DFT results

Task: estimate the HSE06 result for LiAgK2TeSe (I212121).
Answer: calculated energy band gap 2.1 eV

Q: What does optB88-vdW give for YLi5F8 (I-4m2)?
A: The calculated energy band gap is 7.9 eV.

Task: estimate the HSE06 result for AuAg2TeSe3Br (Cm).
Answer: calculated energy band gap 1.2 eV

Task: estimate the DD-r2SCANH result for La2O2BrI (P4mm).
Answer: calculated energy band gap 5.6 eV

Task: estimate the evGW@r2SCAN result for GaPOS3 (P1) (+2.4% [001] uniaxial strain, lateral dimensions fixed).
Answer: calculated energy band gap 5.4 eV

Q: What does B1WC give for TiHfZnMgN4 (P2/m)?
A: The calculated energy band gap is 1.8 eV.

Q: What does SCAN give for CuRu2Ta (Fm-3m) (lattice parameters set to TaRu2Al values)?
A: The calculated energy band gap is 0.0 eV.

Q: What does HSE06 give for CrVO4-type TlPO4?
A: The calculated energy band gap is 2.6 eV.